| Formula | Symmetry | Case | Theory | Remark | Result |
|---|---|---|---|---|---|
| CaRh2O4 | Fd-3m | electrons | HSE06 + SOC | - | largest ratio of power factor to scattering time at 300 K 23 ×10¹⁰ W/(m K² s); largest ratio of power factor to scattering time at 600 K 54 ×10¹⁰ W/(m K² s); largest ratio of power factor to scattering time at 900 K 75 ×10¹⁰ W/(m K² s) |
| ZnAl2O4 spinel | Fd-3m | holes | HSE06 + SOC | - | S at carrier concentration 1e+18 cm⁻³ and T = 600 K 805 μV K⁻¹; S at carrier concentration 1e+19 cm⁻³ and T = 600 K 607 μV K⁻¹; S at carrier concentration 1e+20 cm⁻³ and T = 600 K 409 μV K⁻¹; S at carrier concentration 1e+21 cm⁻³ and T = 600 K 214 μV K⁻¹ |
| ordered Mg0.75Hg0.25S | Pmn21, #31 | T/K = 300 | r2SCAN meta-GGA | - | phonon frequency below which 50% of the heat is carried for a grain size of 100 nm 106 cm-1; phonon frequency below which 90% of the heat is carried for a grain size of 100 nm 194 cm-1 |
| ordered ZnSn0.5Si0.5As2 | I-42m, #121 | conduction-band electrons | HSE06 + SOC | - | S at carrier concentration 1e+18 cm⁻³ and T = 600 K -442 μV K⁻¹; S at carrier concentration 1e+19 cm⁻³ and T = 600 K -250 μV K⁻¹; S at carrier concentration 1e+20 cm⁻³ and T = 600 K -99 μV K⁻¹ |
| FeAsSe | P21/c | electrons | r²SCAN + SOC | The undoped crystal's own electrons and holes change the coefficient by 10 μV/K or more up to 10¹⁹ per cm³ at 600 K and up to 10²⁰ at 900 K, and the second set's often at heavier doping and lower temperature too. Those values hang on the gap, and on giving electrons and holes the same relaxation time. r2SCAN usually makes a gap too narrow | S at carrier concentration 1e+18 cm⁻³ and T = 900 K -96 μV K⁻¹; S at carrier concentration 1e+19 cm⁻³ and T = 900 K -148 μV K⁻¹; S at carrier concentration 1e+20 cm⁻³ and T = 900 K -352 μV K⁻¹; S at carrier concentration 1e+21 cm⁻³ and T = 900 K -233 μV K⁻¹ |
| ilmenite-type ZnTiO3 | R-3 | at 600 K | r2SCAN meta-GGA | - | 100 × F_cubic/F_harmonic at classical thermal displacements 21; percentage contribution of four-phonon processes to the scattering of heat-carrying phonons 22; coherences' conductivity κ_C as a percentage of total lattice thermal conductivity 27 |
| weberite lead antimonate | Ima2, #46 | T/K = 600 | r2SCAN meta-GGA | - | heat-carrier mean free path (median) 0.93 nm; median velocity of the phonons responsible for heat conduction 1.6 km s⁻¹; median phonon lifetime (heat-carrying modes) 0.84 ps |
| CsCrP2O7 | P21/c, #14 | T/K = 600 | r²SCAN+U | - | wavenumber below which vibrational modes carry 50% of the heat current 73 cm-1; wavenumber below which vibrational modes carry 90% of the heat current 477 cm-1 |